DFT results

Crystal	Symmetry	Functional	Result
orthorhombic HoNiGe2 (holmium nickel germanide)	Cmcm	r²SCAN	mean Bader basin volume (Ho) 16.3 Å³; mean Bader basin volume (Ni) 14.2 Å³; mean Bader basin volume (Ge) 19.4 Å³
monoclinic intermetallic Ba3PtSn3	C2/m	r²SCAN	mean Bader basin volume (Ba) 31.0 Å³; mean Bader basin volume (Pt) 31.8 Å³; mean Bader basin volume (Sn) 39.0 Å³
LiAu2Zn2	C2/m	r²SCAN	mean Bader basin volume (Li) 3.2 Å³; mean Bader basin volume (Au) 22.6 Å³; mean Bader basin volume (Zn) 13.6 Å³
monoclinic C32H20Co2N2O8	C2/m	r2SCAN+rVV10	mean Bader basin volume (N) 13.7 Å³; mean Bader basin volume (H) 6.2 Å³; mean Bader basin volume (Co) 8.5 Å³; mean Bader basin volume (C) 10.0 Å³; mean Bader basin volume (O) 14.7 Å³
HfTiTa14	Cmmm	r²SCAN	mean Bader basin volume (Hf) 15.6 Å³; mean Bader basin volume (Ti) 11.5 Å³; mean Bader basin volume (Ta) 18.9 Å³
triclinic C6H6Cl2CuN4	P-1	r2SCAN+rVV10	mean Bader basin volume (Cu) 11.2 Å³; mean Bader basin volume (C) 10.0 Å³; mean Bader basin volume (N) 12.2 Å³; mean Bader basin volume (H) 6.0 Å³; mean Bader basin volume (Cl) 30.1 Å³
triclinic C13H8BrN3O	P-1	r2SCAN+rVV10	mean Bader basin volume (C) 10.1 Å³; mean Bader basin volume (H) 5.4 Å³; mean Bader basin volume (O) 17.5 Å³; mean Bader basin volume (N) 15.3 Å³; mean Bader basin volume (Br) 33.2 Å³
cubic Ba2ZrSnO6 (barium zirconium tin oxide)	Fm-3m	r²SCAN	mean Bader basin volume (Ba) 22.1 Å³; mean Bader basin volume (Zr) 9.8 Å³; mean Bader basin volume (Sn) 9.6 Å³; mean Bader basin volume (O) 13.5 Å³
Gd2Ru2Ir3B4	Fmmm	r²SCAN	mean Bader basin volume (Gd) 16.1 Å³; mean Bader basin volume (Ru) 15.5 Å³; mean Bader basin volume (Ir) 18.9 Å³; mean Bader basin volume (B) 8.1 Å³
hexagonal V2N	-	r²SCAN	mean Bader basin volume (V) 10.8 Å³; mean Bader basin volume (N) 9.5 Å³
tetragonal intermetallic Ca2AuSn	P4/mmm	r²SCAN	mean Bader basin volume (Ca) 14.5 Å³; mean Bader basin volume (Au) 35.3 Å³; mean Bader basin volume (Sn) 39.5 Å³
orthorhombic intermetallic SrCoAl2	Cmcm	r²SCAN	mean Bader basin volume (Sr) 20.5 Å³; mean Bader basin volume (Co) 29.6 Å³; mean Bader basin volume (Al) 16.8 Å³